First-principles data

NbRu2In (space group R-3m), lattice fixed to that of CrRu2In | PBEsol+DMFT | calculated energy band gap 0.00 eV
Cu2Al2SeS3 (space group C2) | B3PW91 | calculated energy band gap 3.17 eV
SnGeO3 (space group R3m), lattice fixed to that of ZnGeO3 | HSE06 | calculated energy band gap 1.44 eV
V6CN2 (space group P312), lattice fixed to that of Ta6CN2 | HSE06 | calculated energy band gap 0.00 eV